Calculated properties

Crystal & Space group & Case & Theory & Remark & Result \\
\hline
amorphous HfO2 on amorphous Al2O3 & - & O atom (bonded to 3 Hf at 2.06 to 2.12 Å; 1.5 Å from the defect's centre; 5.9 Å into the amorphous HfO2 from the other interface) at interstitial H (charge +1; 4.7 Å into the amorphous HfO2 from the interface) in a stack & HSE06 ΔSCF & atoms' shifts narrowly missed their lab check; one small model of the interface & core-level O 1s binding-energy shift (relative to the same atom without the defect) 0.47 eV \\
reduced-density amorphous InGaZnO$_4$ (ρ = 4.75 g cm⁻³) & - & Ga atom (neighbours O at 1.81, 1.84, 1.90 and 1.91 Å; nearest metal Ga at 2.80 Å; 4.74 Å from the defect) at an O vacancy with one H 4.1 Å away (charge 0; as H on metal; the missing O was bonded to 1 In and 2 Ga; the metals nearest to the vacant site are In at 1.7 Å, Ga at 2.3 Å, Zn at 2.3 Å, Zn at 3.8 Å and Ga at 3.8 Å) & LAK on r²SCAN geometries & a learned potential made the glass; this form is never the stable one in HSE06 & net s spin on the atom (in its PAW sphere) 0.005 electrons; net p spin on the atom (in its PAW sphere) 0.005 electrons; net d spin on the atom (in its PAW sphere) 0.001 electrons \\
orthorhombic PbZrO$_3$ & - & Ru$_\text{Zr}$ center & HSE & - & distance from the Ru atom to its nearest neighbour, O (charge 0) 1.92 Å; displacement of the Ru atom from the lattice site (charge 0) 0.09 Å; distance from the Ru atom to its nearest neighbour, O (charge -1) 2.05 Å; displacement of the Ru atom from the lattice site (charge -1) 0.09 Å; distance from the Ru atom to its nearest neighbour, O (charge -2) 2.12 Å; displacement of the Ru atom from the lattice site (charge -2) 0.09 Å \\
β-phase Si$_3$N$_4$(0001) with F at 6.0 per nm² and NH at 6.0 per nm² & - & recoil ejection of H from the surface, kick 50° from the outward normal at a random open azimuth to the H atom, which has 1 H-N bond to the surface and lies 0.45 Å below the highest atom, 1.50 nm² cell at 0 K, one trajectory after a recoil of 7.674 eV & r²SCAN molecular dynamics & - & magnetic moment within the H's atomic spheres (at 2.5 fs) 0.00 μB; magnetic moment within the H's atomic spheres (at 14.07 fs) 0.37 μB; magnetic moment within the H's atomic spheres (at 23.62 fs) 0.11 μB; magnetic moment within the H's atomic spheres (at 29.57 fs) 0.32 μB; magnetic moment within the H's atomic spheres (at 34.5 fs) 0.38 μB; magnetic moment within the H's atomic spheres (at 39.26 fs) 0.38 μB \\
wurtzite AlN & No. 186 & Tc$_\text{Al}$ center, N↑ − N↓ equivalent to 4 μB at q = 0 and 5 μB at q = -1, higher-lying local minimum at q = 0 & HISS & this method missed its lab check & transition level above valence band (0/-1) 3.87 eV; transition level below conduction band (0/-1) 2.75 eV \\
homogeneous gas-phase protolytic reaction between Si(CH$_3$)$_4$ and CH$_3$SH producing Si(CH$_3$)$_3$(SCH$_3$) and CH$_4$ & - & - & transition-state theory with Eckart tunneling on PW6B95-D3(BJ)//ωB97X-D3(BJ) & the same calculation in ωB97M-V missed its lab check on rates & log10 of the rate constant in cm³ molecule⁻¹ s⁻¹ (100 °C, high-pressure limit) -44.6; log10 of the rate constant in cm³ molecule⁻¹ s⁻¹ (200 °C, high-pressure limit) -38.2; log10 of the rate constant in cm³ molecule⁻¹ s⁻¹ (300 °C, high-pressure limit) -33.9; log10 of the rate constant in cm³ molecule⁻¹ s⁻¹ (400 °C, high-pressure limit) -30.9 \\
bare NiSi(010), in the setting Pnma, whose b is the shortest axis & - & C atom (bonded to 2 H, C and Zn) of intact adsorbed ZnEt2, coverage 0.44 per nm² & r²SCAN on r²SCAN+rVV10 geometries & the thin slab distorts; the surface is metastable, as it has a lower form; at best metastable, as a reacted form is lower & Bader charge of C (ground state) -0.32 e; Bader charge of C (with the core hole, counting its charge) -1.15 e; adsorbate's gain of Bader electrons with the core hole (which overstates the charge transfer) 0.51 \\
PtH$_2$F$_4$ + SiH$_4$ → PtH$_3$F$_3$ + SiH$_3$F (gas-phase ligand exchange) & - & - & ωB97X-D3(BJ) & - & Si-F distance (new bond in the second product) 1.61 Å; Si-F Mayer bond order (new bond in the second product) 1.06; Hirshfeld charge on the Si in the second product 0.43 e \\